First-principles data

zircon-type hafnium orthosilicate, complex formed by an Al-on-Si substitution and an Y-on-Hf substitution / r²SCAN / ΔE relative to the closest pair (lowest found, q = -2, d = 4.65 Å) -0.26 eV
zinc blende gallium(III) arsenide (No. 216), complex formed by a Te-on-As substitution and a Te-on-As substitution / r²SCAN / ΔE relative to the closest pair (lowest found, q = +2, d = 5.67 Å) -0.08 eV
wurtzite gallium(III) nitride, complex formed by a C-on-N substitution and a F-on-N substitution / r²SCAN / ΔE relative to the closest pair (lowest found, q = +1, d = 4.5 Å) 0.33 eV
β-gallium(III) oxide, complex formed by a C-on-O substitution and a F-on-O substitution / r²SCAN / ΔE relative to the closest pair (lowest found, q = -1, d = 4.01 Å) 0.66 eV / ΔE relative to the closest pair (lowest found, q = -1, d = 4.41 Å) 0.87 eV
monoclinic hafnia (No. 14), complex formed by a F-on-O substitution and a Lu-on-Hf substitution / r²SCAN / ΔE relative to the closest pair (lowest found, q = 0, d = 3.57 Å) 0.29 eV / ΔE relative to the closest pair (lowest found, q = 0, d = 3.73 Å) 0.32 eV / ΔE relative to the closest pair (lowest found, q = 0, d = 3.92 Å) 0.29 eV / ΔE relative to the closest pair (lowest found, q = 0, d = 4.28 Å) 0.32 eV / ΔE relative to the closest pair (lowest found, q = 0, d = 4.52 Å) 0.30 eV / ΔE relative to the closest pair (lowest found, q = 0, d = 4.77 Å) 0.29 eV
3C-SiC (F-43m), B on Si's site next to N on C's site / r²SCAN / ΔE relative to the closest pair (lowest found, q = 0, d = 3.61 Å) 0.47 eV
tetragonal rutile stannic oxide, complex formed by a Ta-on-Sn substitution and a Zn-on-Sn substitution / r²SCAN / ΔE relative to the closest pair (lowest found, q = -1, d = 4.76 Å) 0.77 eV
baddeleyite (zirconium dioxide), complex formed by a Ta-on-Zr substitution and an Y-on-Zr substitution / r²SCAN / ΔE relative to the closest pair (lowest found, q = 0, d = 4.56 Å) 0.13 eV
diamond cubic silicon (No. 227), complex formed by a substitutional As impurity and a substitutional C impurity / r²SCAN / ΔE relative to the closest pair (lowest found, q = +1, d = 3.85 Å) -0.58 eV / ΔE relative to the closest pair (lowest found, q = +1, d = 4.52 Å) -0.58 eV / ΔE relative to the closest pair (lowest found, q = +1, d = 5.45 Å) -0.58 eV
IGZO (No. 10), complex formed by a Ga-on-Zn antisite and a Mg-on-Zn substitution, chemically ordered alloy / r²SCAN / ΔE relative to the closest pair (lowest found, q = +1, d = 4.61 Å) 0.02 eV / ΔE relative to the closest pair (lowest found, q = +1, d = 4.68 Å) 0.01 eV
rock salt magnesia, complex formed by a N-on-O substitution and a N-on-O substitution / r²SCAN / ΔE relative to the closest pair (lowest found, q = -2, d = 4.21 Å) -0.20 eV
sinoite (disilicon dinitride oxide), complex formed by a N-on-O antisite and an O-on-N antisite / r²SCAN / ΔE relative to the closest pair (lowest found, q = 0, d = 3.89 Å) 0.42 eV